First-principles data

Formula  Space group  Theory  DMC correction to the cohesive energy [eV/atom]
BaCs$_2$I$_4$  R-3  diffusion Monte Carlo on cohesion (with LDA's fixed nodes, against r²SCAN)  0.11
MgZr(BO3)2  R-3  diffusion Monte Carlo on cohesion (with LDA's fixed nodes, against r²SCAN)  0.02
Ba2SiAs4  I-42d  diffusion Monte Carlo on cohesion (with LDA's fixed nodes, against r²SCAN+rVV10)  -0.26
Mg$_3$B$_6$C$_8$  P2$_1$/c  diffusion Monte Carlo on cohesion (with LDA's fixed nodes, against r²SCAN)  -0.11
Be$_{10}$MgC$_4$N$_2$  R-3m  diffusion Monte Carlo on cohesion (with LDA's fixed nodes, against r²SCAN)  -0.26
Cs4(OH)I3  P4mm  diffusion Monte Carlo on cohesion (with LDA's fixed nodes, against r²SCAN)  0.12
CsBH4  F-43m  diffusion Monte Carlo on cohesion (with LDA's fixed nodes, against r²SCAN)  0.01
ordered Cd$_{0.5}$Zn$_{0.5}$Te  P-4m2  diffusion Monte Carlo on cohesion (with LDA's fixed nodes, against r²SCAN)  0.07